Mn2HF (P-4m2) / MACE-MPA-0 (machine-learned potential) (remark: doubtful: it relaxed to a cell whose proportions differ from the given one's by over 8%) / wavenumber of the lowest-lying optical phonon at the Brillouin zone centre (negative if imaginary): 23.02 cm-1
AlSb (F-43m), -4.5% biaxial strain in the (001) plane, other dimensions held / LDA / wavenumber of the lowest-lying optical phonon at the Brillouin zone centre (negative if imaginary): 347.1 cm-1 / orientationally averaged electronic relative permittivity ε_r,∞: 11.23 / zero-frequency electronic refractive index (directional average): 3.351; vs measured: unstrained AlSb (cubic, F-43m): refractive index = 3.2 (at 5000 nm); unstrained AlSb (zincblende, F-43m): electronic permittivity = 10.24 (from refractive index)
Ta2Si (Fm-3m) / PBE / wavenumber of the lowest-lying optical phonon at the Brillouin zone centre (negative if imaginary): 113.8 cm-1
ordered AlAs0.5Sb0.5 (R3m), uniaxial [11-20] strain of -2% / PBEsol / wavenumber of the lowest-lying optical phonon at the Brillouin zone centre (negative if imaginary): 54.38 cm-1
CsSn4As3 (P4/mmm) / PBE / wavenumber of the lowest-lying optical phonon at the Brillouin zone centre (negative if imaginary): 25.11 cm-1
fluorite-type CoSi2 (Fm-3m), (001) biaxial strain, ε = +1% / PW91 / wavenumber of the lowest-lying optical phonon at the Brillouin zone centre (negative if imaginary): 315.3 cm-1
YSc2InN4 (P4mm), (001) biaxial strain, ε = -0.75% / r2SCAN / wavenumber of the lowest-lying optical phonon at the Brillouin zone centre (negative if imaginary): 113.8 cm-1
Cu2ScAlO4 (P-3m1), lattice fixed to that of Cu2GaAlO4 / PBEsol / wavenumber of the lowest-lying optical phonon at the Brillouin zone centre (negative if imaginary): 44.82 cm-1 / orientationally averaged electronic relative permittivity ε_r,∞: 6.276 / zero-frequency electronic refractive index (directional average): 2.505
Tl2SbBi (P4/mmm), P = 6 GPa / vdW-DF2 / wavenumber of the lowest-lying optical phonon at the Brillouin zone centre (negative if imaginary): -43.35 cm-1
1T-TaSe2 (P-3m1), (0001) biaxial strain, ε = -2.25% / rev-vdW-DF2 / wavenumber of the lowest-lying optical phonon at the Brillouin zone centre (negative if imaginary): 153.1 cm-1
TaW (Cmmm) / EAM (force field) / wavenumber of the lowest-lying optical phonon at the Brillouin zone centre (negative if imaginary): 100.8 cm-1
ordered Mg0.5Hg0.5S (R3m), (0001) biaxial strain, ε = -1.5% / vdW-DF-cx / wavenumber of the lowest-lying optical phonon at the Brillouin zone centre (negative if imaginary): 44.60 cm-1